Within r²SCAN, the (01-15) surface plane of Ca2Nd2O3N (R-3m) is found to have a specific surface energy of 1.10 J m-2.

Within r²SCAN, the (210) surface plane of C15 HfMo2 is found to have a specific surface energy of 2.99 J m-2.